First-principles data

When NbSn2SSe5 (P3m1) (under 1.5 GPa) is calculated with r2SCAN+D3(BJ), the volume change is -4.033 %.
When Fe3Co2Al3 (R3m) (under 12 GPa) is calculated with GGA-PBEsol, the volume change is -5.132 %.
When In3Ga2P4As (I-4m2) (under 3 GPa) is calculated with HSE, the volume change is -3.904 %.
When BI3 (P63/m) (at 6 GPa) is calculated with HSE06+D3, the volume change is -34.73 %.
When In5GaSb6 (P3m1) (under 8 GPa) is calculated with r²SCAN, the volume change is -12.46 %.
When Ag2MgSiO4 (I-4) (under 2 GPa) is calculated with HSE, the volume change is -1.776 %.
When NbW3S3Se5 (P3m1) (under 3 GPa) is calculated with r2SCAN+D3(BJ), the volume change is -5.048 %.
When Hf2Zr3N4 (P-3m1) (at 12 GPa) is calculated with r²SCAN, the volume change is -4.652 %.
When Mg4Hg2STe5 (P3m1) (under 1 GPa) is calculated with r²SCAN, the volume change is -1.891 %.
When Ba2NiAg3Si2 (P3m1) (at 4 GPa) is calculated with r²SCAN, the volume change is -6.033 %.
When Pd3Ni13 (P-6m2) (at 5 GPa) is calculated with GGA-PBEsol, the volume change is -2.133 %.
When Pt2Ni3Pb4 (P3m1) (under 6 GPa) is calculated with r²SCAN, the volume change is -4.581 %.
We ran HSE06+D3 on α-tungsten(VI) chloride (under 3 GPa) and found that its volume change is -19.34 %.
When SrBi2TiO6 (R3) (under 3 GPa) is calculated with HSE, the volume change is -4.082 %.
When LiCa2AgCl6 (R3) (under 0.5 GPa) is calculated with HSE, the volume change is -1.629 %.
We ran GGA-PBEsol on Sn5SSe3Te (R3m) (under 1 GPa) and found that its volume change is -1.749 %.
When CsPbCO3H (P-6m2) (at 4.5 GPa) is calculated with r²SCAN, the volume change is -8.220 %.
We ran HSE06+D3 on 3R-gallium(II) selenide (under 3 GPa) and found that its volume change is -8.331 %.
When InSbSeTe2 (R3m) (under 8 GPa) is calculated with r2SCAN+D3(BJ), the volume change is -14.09 %.
When Hf2Pt2Co2ZnGa (P-4m2) (at 6 GPa) is calculated with GGA-PBEsol, the volume change is -3.459 %.
We ran GGA-PBEsol on Ta3FeCo7Sn (R3m) (under 6 GPa) and found that its volume change is -2.349 %.
We ran r²SCAN on Ru3Co2Al5 (R-3m) (under 12 GPa) and found that its volume change is -4.981 %.
When V2Sn3Se10 (P-3m1) (under 4 GPa) is calculated with r2SCAN+D3(BJ), the volume change is -8.701 %.
When TaMoSi2C4 (P3m1) (under 4 GPa) is calculated with r²SCAN, the volume change is -1.740 %.